Calculated properties

Cd2SSe (P-4m2) by DFT (PBEsol) -> volume 26.5 Å^3/atom
FeSSe (P2₁2₁2, no. 18), 2 + 2 superlattice by RPBE (remark: doubtful) -> hole effective mass (harmonic mean over directions) 2.010 m_e